DFT results

pristine W(110), surface W atom (bonded to H and 10 W, and to Si of the adsorbate; 0.1 Å above the adsorbate-free surface's top heavy atom; one of 3 alike) beside reacted SiH2 (split into Si (on W) and 2 × H (on W)), coverage = 0.88/nm2; r2SCAN on r2SCAN+rVV10 geometries (remark: other products may be lower); Bader effective charge of tungsten in the ground state 0.23 e; Bader charge on core-ionised W, counting the hole's positive charge -0.37 e; max–min spread in initial-state W 4f7/2 chemical shifts among like atoms 0.26 eV
ordered Hf0.5Zr0.5O2 (Pc), (W_Hf + Mg_Hf) complex, polar orthorhombic phase, Hf and Zr in alternate (001) planes, charge 0, atom: W with 7 O at 1.79 to 2.22 Å, part of the defect; r2SCAN meta-GGA; ground-state partial charge on tungsten from Bader analysis 3.03 e
excess W atom in non-crystalline HfAl2O5, charge state +2, averaged over the lowest-energy site in each cell; r2SCAN meta-GGA (remark: a learned potential made the glass); Bader charge of W 1.50 e; net spin magnetization 1 Bohr magnetons
W(110)/a-HfO2/W(110) stack with 6.2 extra O atoms per nm², W atom (bonded to 1 H at 1.89 Å, 1 O at 2.33 Å and 6 W at 2.67 to 3.22 Å; bonded to the added H; in the electrode's outer plane) at H on O's site (1.3 Å outside the electrode's outer plane) in a stack; r2SCAN meta-GGA (remark: one small model of the interface; the stack has a lower, rebuilt form); Bader atomic charge QB(W) in the electronic ground state 0.25 e
an extra W atom in organosilicate glass (SiCOH) with one methyl group to three Si, charge +1, mean over cells; r2SCAN meta-GGA (remark: the glass is a bond-switching model; charge or spin leaves the guest in some cells; an electronic state is unsure; a saddle is unconfirmed); Bader charge of tungsten (W) at the saddle point of the diffusion hop 1.33 e; saddle-point net spin moment for migration 3.7 Bohr magnetons; distance from W to its nearest atom at the transition state of migration 1.69 Å; strain energy of the glass at the transition state of migration 6.21 eV
pristine Co(0001), W atom (in Cl3OW; bonded to O and 3 Cl, and to 3 Co of the surface) of reacted WOCl4 (split into Cl3OW (on Co) and Cl (on Co)), coverage = 1.19/nm2; r2SCAN on r2SCAN+rVV10 geometries (remark: other products may be lower); Bader effective charge of tungsten in the ground state 1.78 e; Bader charge on core-ionised W, counting the hole's positive charge 1.36 e; screening electrons gained by the adsorbate with the core hole (Bader count, which overstates charge transfer) 1.18
pristine C54 TiSi2(001), W atom (in Cl3W; bonded to 3 Cl, and to 2 Si and 2 Ti of the surface) of reacted WCl6 (split into Cl3W (on Si and Ti) and 3 × Cl (on Ti)), coverage = 0.64/nm2; r2SCAN on r2SCAN+rVV10 geometries (remark: the thin slab distorts; the surface is metastable, as it has a lower form; other products may be lower); Bader effective charge of tungsten in the ground state 0.79 e; Bader charge on core-ionised W, counting the hole's positive charge 0.26 e; screening electrons gained by the adsorbate with the core hole (Bader count, which overstates charge transfer) 1.41